DFT results

We ran r2SCAN on the Sm-Rh-Cu compound Sm2RhCu in P21/m, No. 11 and found that its calculated density is 8.71 g/cc, its decomposition energy ΔEd (compound minus competing phases) is -15 meV atom⁻¹ and its density of states at the Fermi level is 0.68 per eV per atom.
We ran r2SCAN on SnV2CS2 in P-3m1, No. 164 and found that its calculated density is 5.39 g/cc, its decomposition energy ΔEd (compound minus competing phases) is 232 meV atom⁻¹, its cohesive energy Ec is 5.00 eV per atom and its density of states at the Fermi level is 0.49 per eV per atom.